Calculated properties

- tetragonal Mg3 O4 Zn1 (space group P4/nmm, no. 129), (100)-oriented surface, 7.5 Å thin film: DFT-HSE06 surface energy 2.17 J/m^2
- CaIr4Si2 (space group P42/mnm), (001) surface, 5.7 Å film: DFT-HSE06 (remark: doubtful: it includes the strain energy of another functional's geometry) surface energy 2.41 J/m^2
- tetragonal C1 Hf4 N3 (space group P4/mmm, no. 123), (110)-oriented surface, 6.8 Å thin film: HSE12s (remark: doubtful: it includes the strain energy of another functional's geometry) surface energy 1.65 J/m^2
- La6Al7 (space group R-3m), (10-11) surface, 9.9 Å film: DFT-PBEsol surface energy 1.11 J/m^2
- tetragonal Cs2 F4 V1 (space group I4/mmm, no. 139), (100)-oriented surface, 8.5 Å thin film: r2SCAN+D3(BJ)-ATM (remark: not the ground state; doubtful: it includes the strain energy of another functional's geometry) surface energy 0.49 J/m^2
- tetragonal As1 Ba1 Ga1 Rh2 (space group I4mm, no. 107), (100)-oriented surface, 6.3 Å thin film: DFT-PBEsol surface energy 1.26 J/m^2
- tetragonal Ag1 Eu1 F1 Se1 (space group P4/nmm, no. 129), (100)-oriented surface, 10.2 Å thin film: HISS (remark: doubtful: it includes the strain energy of another functional's geometry) surface energy 0.75 J/m^2
- tetragonal Ba1 Ga1 Pt1 (space group P4/nmm, no. 129), (100)-oriented surface, 11.6 Å thin film: HSE12s (remark: doubtful: it includes the strain energy of another functional's geometry) surface energy 0.65 J/m^2
- SrRh2Ga2 (space group P4/nmm), (100) surface, 6.5 Å film: optB88-vdW (remark: doubtful: it includes the strain energy of another functional's geometry) surface energy 1.26 J/m^2
- orthorhombic Ge1 Ir1 Y1 (space group Pnma, no. 62), (110)-oriented surface, 5.4 Å thin film: r2SCAN+SOC (remark: doubtful: it includes the strain energy of another functional's geometry) surface energy 1.79 J/m^2
- ZnTa2O6 (space group Imm2), (100) surface, 11.3 Å film: DFT-PBEsol surface energy 1.03 J/m^2
- monoclinic Al5 Ga2 N7 (space group C2/m, no. 12), (100)-oriented surface, 9.1 Å thin film: DFT (LDA) (remark: doubtful: it includes the strain energy of another functional's geometry) surface energy 1.98 J/m^2
- tetragonal Ag1 Au1 Sc1 (space group I4mm, no. 107), (110)-oriented surface, 12.4 Å thin film: DFT-PBEsol surface energy 1.28 J/m^2
- CuIn2Sb2 (space group P21/c), (001) surface, 8.4 Å film: PET-OMAD-S (machine-learned potential) surface energy 0.46 J/m^2
- Sc3Ni2Ga (space group P4/mmm), (101) surface, 12.0 Å film: DFT (LDA) (remark: doubtful: it includes the strain energy of another functional's geometry) surface energy 1.92 J/m^2
- tetragonal Nb1 Pd2 (space group I4/mmm, no. 139), (100)-oriented surface, 10.0 Å thin film: DFT (LDA) (remark: doubtful: it includes the strain energy of another functional's geometry) surface energy 2.80 J/m^2